First-principles data

## rhombohedral NiO3Si [No. 148]
PBEsol+U results
maximum spin magnetic moment on a single atom: 1.792 μ_B

## tetragonal Al3Fe2Mn [No. 123], at p = 4 GPa
HSE06 results
remark: doubtful: the run may have ended in a false, metastable or unconverged electronic or spin state
maximum spin magnetic moment on a single atom: 3.779 μ_B